DFT results

When HfAl (P4/mmm) (on the lattice of TiAl) is calculated with r2SCAN, the softest optical mode frequency at q = 0 (negative if unstable) is 279.6 cm-1. We ran PBE+U on CaCrB3O7 (Cmme) and found that its largest atomic spin magnetic moment is 2.950 μB. When D023 HfAl3 (I4/mmm) (+2% uniaxial strain along [001], other dimensions held) is calculated with PBEsol, the calculated band gap is 0.00 eV. Measurements on unstrained HfAl3 (I4/mmm) find a band gap of 0 eV (metallic, no gap). We ran r2SCAN on eta-MgZn2 (P6_3/mmc) and found that its calculated band gap is 0.00 eV. Measurements on it find a band gap of 0 eV (metallic, no gap).